Computed values

Compound & System & Method & Remark & Result \\
\hline
indium zinc oxide (amorphous, 1 In per 1 Zn) & Zn atom (bonded to 4 O at 1.93 to 2.08 Å), defect-free quenched configuration #7 & r2SCAN & such values missed their lab check; a learned potential made the glass & QCC C_Q for Zn-67 21.6 MHz; EFG tensor asymmetry 0.42 \\
indium zinc oxide (amorphous, 2 In per 1 Zn) & Zn atom (bonded to 4 O at 1.94 to 2.08 Å), defect-free quenched configuration #4 & r2SCAN & such values missed their lab check; a learned potential made the glass; the sign means little, as η is near 1 & QCC C_Q for Zn-67 18.1 MHz; EFG tensor asymmetry 0.97 \\
amorphous indium gallium zinc oxide with an atomic ratio of In:Ga:Zn = 1:2:1 & Zn atom (bonded to 5 O; to 4 O without the defect; 3.82 Å from the defect) at an O vacancy holding two H (charge 0; as two H on metals; the missing O was bonded to 2 In, 1 Ga and 1 Zn; nearest metals Zn at 2.1 Å, In at 2.2 Å, Ga at 2.3 Å, In at 2.4 Å and In at 3.3 Å) & r2SCAN & such values missed their lab check; a learned potential made the glass & QCC C_Q for Zn-67 -23.9 MHz; EFG tensor asymmetry 0.44 \\
gallium zinc oxide (amorphous, 2 Ga per 1 Zn) & Zn atom (bonded to 4 O; 3.96 Å from the defect) at an O vacancy holding two H (charge +2; as one H on metal and a hydroxyl; the missing O was bonded to 2 Ga and 1 Zn; nearest metals Ga at 1.8 Å, Ga at 1.9 Å, Zn at 3.2 Å, Ga at 3.4 Å and Ga at 3.5 Å) & HSE06 on r²SCAN geometries & such values missed their lab check; a learned potential made the glass & QCC C_Q for Zn-67 -16.3 MHz \\
amorphous indium gallium zinc oxide with an atomic ratio of In:Ga:Zn = 10:1:1 & Zn atom (bonded to 4 O at 1.95 to 2.12 Å), defect-free quenched configuration #5 & HSE06 on r²SCAN geometries & such values missed their lab check; a learned potential made the glass & QCC C_Q for Zn-67 -25.2 MHz \\
amorphous indium gallium zinc oxide with an atomic ratio of In:Ga:Zn = 1:1:4 & Zn atom (bonded to 4 O; 3.81 Å from the defect) at interstitial H (charge +1; as a hydroxyl; nearest metals Zn at 2.4 Å, Zn at 2.4 Å, Zn at 2.5 Å, Zn at 2.7 Å and In at 2.7 Å) & LAK on r²SCAN geometries & such values missed their lab check; a learned potential made the glass & QCC C_Q for Zn-67 19.8 MHz \\
gallium zinc oxide (amorphous, 1 Ga per 1 Zn) & Zn atom (bonded to 4 O; 3.79 Å from the defect) at interstitial H (charge +1; as a hydroxyl; nearest metals Ga at 2.4 Å, Zn at 2.4 Å, Ga at 2.7 Å, Ga at 2.7 Å and Zn at 2.9 Å) & LAK on r²SCAN geometries & such values missed their lab check; a learned potential made the glass; includes a lasting rearrangement of the glass & QCC C_Q for Zn-67 21.9 MHz \\
amorphous Ga-Zn oxide (Ga:Zn = 1:2) & Zn atom (neighbours O at 1.94, 1.98 and 2.02 Å; H at 1.60 Å; nearest metal Zn at 2.65 Å; 1.6 Å from the defect) at an O vacancy holding one H (charge -1; as H on metal; the missing O was bonded to 1 Ga and 2 Zn; nearest metals Zn at 1.3 Å, Zn at 2.0 Å, Ga at 2.7 Å, Ga at 3.2 Å and Ga at 3.4 Å) & HSE06 on r²SCAN geometries & such values missed their lab check; a learned potential made the glass; metals trap two of the electrons, and in HSE06 such forms are almost never as stable as charge +1 & QCC C_Q for Zn-67 19.7 MHz; EFG tensor asymmetry 0.75 \\